Relaxed structures from a DFT study of the reaction HCN* → CH* + N* on Al/Sc-terminated Al3Sc(111) precovered with 12.1 N per nm²

They can include metastable forms and reference structures, such as a clean host or a free molecule. Learned potentials proposed many of the starting structures, and made any amorphous part.

A slab (Al48N14Sc16), relaxed in rev-vdW-DF2 with the first 32 atoms held:
78
Lattice="11.5808 0 0 -5.7904 10.0292 0 0 0 22.5" pbc="T T F"
Sc 0 0 6
Al 2.895 0 6
Sc 5.79 0 6
Al 8.686 0 6
Al -1.448 2.507 6
Al 1.448 2.507 6
Al 4.343 2.507 6
Al 7.238 2.507 6
Sc -2.895 5.015 6
Al 0 5.015 6
Sc 2.895 5.015 6
Al 5.79 5.015 6
Al -4.343 7.522 6
Al -1.448 7.522 6
Al 1.448 7.522 6
Al 4.343 7.522 6
Al 1.448 0.836 8.364
Al 4.343 0.836 8.364
Al 7.238 0.836 8.364
Al 10.133 0.836 8.364
Sc 0 3.343 8.364
Al 2.895 3.343 8.364
Sc 5.79 3.343 8.364
Al 8.686 3.343 8.364
Al -1.448 5.85 8.364
Al 1.448 5.85 8.364
Al 4.343 5.85 8.364
Al 7.238 5.85 8.364
Sc -2.895 8.358 8.364
Al 0 8.358 8.364
Sc 2.895 8.358 8.364
Al 5.79 8.358 8.364
Sc 2.799 1.674 10.625
Al -0.035 1.671 10.676
Al 7.212 4.131 10.665
Al -2.837 6.737 10.655
Al -4.348 9.191 10.658
Al -1.524 9.237 10.729
Al 1.435 9.242 10.652
Sc 8.664 1.679 10.759
Al 4.253 4.144 10.81
Al -1.41 4.251 10.827
Al 1.467 4.255 10.841
Al 2.976 6.649 10.804
Al 5.674 1.632 10.944
Sc 5.883 6.616 10.88
Sc 0.036 6.814 11.044
Al 4.373 9.151 10.967
N -1.278 4.333 12.8
N 5.585 1.713 12.918
N 8.626 1.767 12.95
N 4.377 9.121 12.92
Al -1.315 2.549 13.139
Sc 8.463 5.223 13.067
Al 3.975 2.583 13.24
Al 7.088 2.707 13.202
Al 5.55 4.769 13.221
N 6.069 6.568 13.235
Sc 0.363 0.096 13.267
Al 4.358 7.317 13.26
Al 0.308 5.09 13.385
Sc 0.001 9.727 13.383
N 0.137 6.941 13.46
Al 8.819 0.083 13.607
Al 1.709 7.551 14.234
N -0.276 1.701 14.309
Al -4.308 7.47 14.326
Al -1.404 7.45 14.38
N 1.691 9.323 14.422
N 3.227 6.611 14.495
N 2.895 1.932 14.622
N -2.858 6.446 14.592
Al 1.201 2.601 14.69
N -4.376 9.203 14.686
Al 2.959 0.092 14.839
N 1.244 4.394 14.772
N -1.333 9.189 14.757
Sc 3.13 4.767 15.117
